At the HISS level, an As substitutional neighboring a P substitutional in diamond-cubic Ge (#227) (net magnetization 1 μB (q = +1), 0 μB (q = 0), metastable geometry for q = 0) (remark: the pair isn't bound at some charges; from an extrapolated curve; such barriers missed their lab check, and real ones can be far lower) shows a classical electron-capture energy barrier from the crossing of the configuration-coordinate curves, initial charge +1 of 0.15 eV.
According to DFT (r2SCAN), an O atom (bonded to 1 In and 2 Ga at 1.85 to 2.14 Å) in amorphous InGaZnO_x (In/Ga/Zn molar ratio 5/1/6) (melt-quench model no. 5, without defects) (remark: such values missed their lab check; a learned potential made the glass) has a nuclear quadrupole coupling constant C_Q of ¹⁷O of 4.35 MHz and a quadrupole asymmetry parameter η of 0.42.